First-principles data

[r2SCAN+rVV10] OH-terminated α-cristobalite SiO2(101) with 4.9 single Si-OH groups per nm², loss peak (mostly the O-H stretch of weakly hydrogen-bonded OH bonded to Si) in the infrared difference spectrum (after less before, reacting groups only, field normal to the surface, 20 cm-1 line width) of the step O-SiMe3* + Si2Cl6 → O-Si(SiCl3)Cl2* + SiMe3Cl (earlier: SiMe3(NMe2) binds at O-H and loses NMe2 as HNMe2; SiCl3 = trichlorosilyl), computational cell 1.6 nm² in area (remark: such values missed their lab check in r2SCAN+rVV10; the product may have lower forms): harmonic frequency = 3692 1/cm
[GGA-PBEsol] otherwise H-covered Si(001)-2×1, band of the antisymmetric Ge-H stretch of GeH3 bonded to Si (mixed with the antisymmetric Ge-H stretch of GeH3 bonded to Ge; 2 modes per cell) at the reacting site after the step Ge2H6(g) → GeH3* + GeH3* (at the two atoms of one dimer (bare Si and bare Ge)), 2.4 nm² cell (remark: the product may have lower forms): harmonic band position averaged over modes with intensities as weights = 2078 1/cm
[PBEsol at r2SCAN's lattice] θ-aluminum(III) oxide [C2/m], H–Hf complex (H_{i}–Hf_{Al}), charge -1, Cs symmetry, local vibrational mode: the 3rd highest of 3: harmonic wavenumber for a supercell of 100 lattice sites with single-k-point sampling = 1272 1/cm
[GGA-PBEsol] hydroxylated monoclinic HfO2(-111) with terminal and bridging OH densities of 2.3 and 2.3 nm⁻² respectively, band of the bend of OH bonded to two Hf (the 5th highest in wavenumber of 5 such; one mode per cell) at the reacting site after the step O-H* + TiCl4 → O-TiCl3* + HCl, computational cell 1.3 nm² in area (remark: such values missed their lab check in r2SCAN+rVV10; the product may have lower forms): harmonic frequency = 690 1/cm
[rev-vdW-DF2] β-Si3N4(0001) surface terminated with 6.0 NH2 and 6.0 NH per nm², band of the rock of CH3 bonded to C (mixed with the Mo-N stretch of N bonded to C and Mo; the highest in wavenumber of 4 such; one mode per cell) at the reacting site after the step N-H* + Mo(NtBu)2(NMe2)2 → N-Mo(NtBu)2(NMe2)* + HNMe2, computational cell 1.5 nm² in area (remark: such values missed their lab check in r2SCAN+rVV10; the product may have lower forms): harmonic frequency = 1140 1/cm
[GGA-PBEsol] amorphous InGaZnO4 with 6.9 OH per nm², band of the Ga-O stretch of OH bonded to two Ga (the higher in wavenumber of 2 such; one mode per cell) at the reacting site after the step O-GaMe2* + H2O → O-GaMe(OH)* + CH4 (earlier: GaMe3 binds at O-H and loses Me as CH4), 1.2 nm² cell (remark: such values missed their lab check in r2SCAN+rVV10; one small patch, and a learned potential made the glass; the product may have lower forms): harmonic frequency = 484 1/cm
[r2SCAN meta-GGA] wurtzite gallium mononitride, Li–Fe complex (Li_{Ga}–Fe_{Ga}), charge -2, Cs symmetry, local vibrational mode: the 3rd highest of 9, mainly a stretch of N-Li, in a phonon gap (remark: its lab check passed, but had no case like this): harmonic vibrational frequency = 524 1/cm, harmonic vibrational frequency with one ¹⁴N atom 2.02 Å from the defect's Li replaced by ¹⁵N = 520 1/cm
[rev-vdW-DF2] Ge(100)-2×1 saturated with one OH and one H per dimer (OH groups aligned on one side of the row), band of the rock of CH3 bonded to Si (mixed with the antisymmetric Si-C stretch of CH3 bonded to Si; the 3rd highest in wavenumber of 3 such; 2 modes per cell) at the reacting site after the step O-H* + SiMe3(NMe2) → O-SiMe3* + HNMe2, computational cell 1.3 nm² in area (remark: the product may have lower forms): harmonic band position averaged over modes with intensities as weights = 669 1/cm